r2SCAN+D3(BJ)+SOC predicts that SnRh₂Ba (P6₃/mmc, hexagonal) has a volume of 24.8 Å3/atom.